Calculated properties

Calculations on KCl(100)/Cs₂S(001) with r²SCAN+rVV10 with HSE06 band edges yield a band offset VBM(KCl) − VBM(Cs₂S) of -3.27 eV and a band offset CBM(KCl) − CBM(Cs₂S) of 0.103 eV.

Calculations on Sr₃SiO(100) deposited on YN(100) with r²SCAN+rVV10 yield a separation work of 0.542 J/m2, a shortest nearest-neighbor distance across the interface of 2.73 Å and an interfacial dipole energy of -0.583 eV.

With HSE06+SOC, we obtain for In0.1875Al0.8125As0.6875P0.3125/Al0.5625Ga0.4375As on GaP0.875Sb0.125(001) a band offset CBM(Al₀.₅₆₂₅Ga₀.₄₃₇₅As) − CBM(In₀.₁₈₇₅Al₀.₈₁₂₅As₀.₆₈₇₅P₀.₃₁₂₅) of 0.223 eV, a band offset VBM(In₀.₁₈₇₅Al₀.₈₁₂₅As₀.₆₈₇₅P₀.₃₁₂₅) − VBM(Al₀.₅₆₂₅Ga₀.₄₃₇₅As) of -0.254 eV, a calculated bandgap of In₀.₁₈₇₅Al₀.₈₁₂₅As₀.₆₈₇₅P₀.₃₁₂₅ of 1.77 eV and a calculated bandgap of Al₀.₅₆₂₅Ga₀.₄₃₇₅As of 1.74 eV.

With r²SCAN+rVV10 with HSE06 band edges, we obtain for BaSiN₂(010)/AlSb(110) a band offset VBM(BaSiN₂) − VBM(AlSb) of 0.569 eV and a band offset CBM(BaSiN₂) − CBM(AlSb) of 3.15 eV.